Simulation summary

compound & method & remark & result \\
\hline
amorphous In–Zn–Ge–O (30.1 at.% In, 5.2 at.% Zn, 4.8 at.% Ge and 59.9 at.% O) & r2SCAN+rVV10 & a learned potential made the glass; this method failed its lab check; its conductivities tend to be low & harmonic (Allen-Feldman) thermal conductivity at 100 K 0.432 W/(m·K); harmonic (Allen-Feldman) thermal conductivity at 150 K 0.561 W/(m·K); harmonic (Allen-Feldman) thermal conductivity at 200 K 0.648 W/(m·K); harmonic (Allen-Feldman) thermal conductivity at 250 K 0.706 W/(m·K); harmonic (Allen-Feldman) thermal conductivity at 400 K 0.793 W/(m·K); harmonic (Allen-Feldman) thermal conductivity at 500 K 0.818 W/(m·K) \\
a-GeSbSe (atomic ratio Ge:Sb:Se = 44:20:36) & r2SCAN+rVV10 & a learned potential made the glass; this method failed its lab check; its conductivities tend to be low & harmonic (Allen-Feldman) thermal conductivity at 600 K 0.189 W/(m·K) \\
a-Sn22.5Zn8.7Hf5.1O63.8 & r2SCAN+rVV10 & a learned potential made the glass; this method failed its lab check; its conductivities tend to be low & harmonic (Allen-Feldman) thermal conductivity at 100 K 0.433 W/(m·K); harmonic (Allen-Feldman) thermal conductivity at 150 K 0.579 W/(m·K); harmonic (Allen-Feldman) thermal conductivity at 200 K 0.683 W/(m·K); harmonic (Allen-Feldman) thermal conductivity at 250 K 0.756 W/(m·K); harmonic (Allen-Feldman) thermal conductivity at 400 K 0.871 W/(m·K); harmonic (Allen-Feldman) thermal conductivity at 500 K 0.906 W/(m·K) \\
a-SiB0.312C1.812 (2.629 g/cm3) & r2SCAN+rVV10 & a learned potential made the glass; this method failed its lab check; its conductivities tend to be low & harmonic (Allen-Feldman) thermal conductivity at 600 K 1.54 W/(m·K) \\
a-Nb11.6La11.3Zr10.3O66.7 & r2SCAN+rVV10 & a learned potential made the glass; this method failed its lab check; its conductivities tend to be low & harmonic (Allen-Feldman) thermal conductivity at 100 K 0.410 W/(m·K); harmonic (Allen-Feldman) thermal conductivity at 150 K 0.558 W/(m·K); harmonic (Allen-Feldman) thermal conductivity at 200 K 0.663 W/(m·K); harmonic (Allen-Feldman) thermal conductivity at 250 K 0.738 W/(m·K); harmonic (Allen-Feldman) thermal conductivity at 400 K 0.856 W/(m·K); harmonic (Allen-Feldman) thermal conductivity at 500 K 0.892 W/(m·K) \\
a-Al–Hf–O–N (21.4 at.% Al, 16.8 at.% Hf, 53.7 at.% O and 8 at.% N) & r2SCAN+rVV10 & a learned potential made the glass; this method failed its lab check; its conductivities tend to be low & harmonic (Allen-Feldman) thermal conductivity at 600 K 1.11 W/(m·K) \\
a-SnGeSe (atomic ratio Sn:Ge:Se = 15:21:64) & r2SCAN+rVV10 & a learned potential made the glass; this method failed its lab check; its conductivities tend to be low & harmonic (Allen-Feldman) thermal conductivity at 100 K 0.138 W/(m·K); harmonic (Allen-Feldman) thermal conductivity at 150 K 0.147 W/(m·K); harmonic (Allen-Feldman) thermal conductivity at 200 K 0.151 W/(m·K); harmonic (Allen-Feldman) thermal conductivity at 250 K 0.153 W/(m·K); harmonic (Allen-Feldman) thermal conductivity at 400 K 0.156 W/(m·K); harmonic (Allen-Feldman) thermal conductivity at 500 K 0.156 W/(m·K) \\
a-C:H (89 at.% C and 11 at.% H, 2.505 g/cm3) & r2SCAN+rVV10 & a learned potential made the glass; this method failed its lab check; its conductivities tend to be low & harmonic (Allen-Feldman) thermal conductivity at 600 K 2.85 W/(m·K) \\